When anatase-phase TiO2 in which tellurium replaces 2 of the titanium atoms in 8 formula units (one quasi-random cell, stress-free, space group P-1) is calculated with r2SCAN+rVV10 (remark: not checked against measurements), the effective coordination number of Te is 3.8, the largest displacement of Te from its ideal site is 0.35 Å and the largest displacement of O from its ideal site is 0.86 Å.

We ran r2SCAN+rVV10 on polar orthorhombic (Pca21) ZrO2 with Te on 12.5% of the cation sites (stress-free, one quasi-random Zr28Te4O64 cell) and found that its effective coordination number of Te is 4.5, its mean bond length of Te is 2.058 Å, its effective coordination number of Zr is 6.7, its mean bond length of Zr is 2.150 Å, its effective coordination number of O is 3.3 and its mean bond length of O is 2.140 Å.

When polar orthorhombic (Pca21) ZrO2 with Te on 3.12% of the cation sites (stress-free, one quasi-random Zr31TeO64 cell) is calculated with r2SCAN+rVV10, the effective coordination number of Te is 4.6, the mean bond length of Te is 2.064 Å, the effective coordination number of Zr is 6.8, the mean bond length of Zr is 2.148 Å, the effective coordination number of O is 3.4 and the mean bond length of O is 2.145 Å.

When Te-doped Pbcn Hf0.5Zr0.5O2 (3.12 cat.% Te) (stress-free, one quasi-random Zr16Hf15TeO64 cell) is calculated with r2SCAN+rVV10, the effective coordination number of Te is 4.9, the mean bond length of Te is 2.086 Å, the effective coordination number of Hf is 5.8, the mean bond length of Hf is 2.082 Å, the effective coordination number of Zr is 5.8 and the mean bond length of Zr is 2.098 Å.

When tetragonal (P42/nmc) Hf0.5Zr0.5O2 with Te on 12.5% of the cation sites (stress-free, one quasi-random Hf14Zr14Te4O64 cell) is calculated with r2SCAN+rVV10 (remark: the tetragonal cell is distorted, and is tetragonal only on average), the effective coordination number of Te is 4.4, the mean bond length of Te is 2.053 Å, the effective coordination number of Hf is 6.4, the mean bond length of Hf is 2.121 Å, the effective coordination number of Zr is 6.6 and the mean bond length of Zr is 2.154 Å.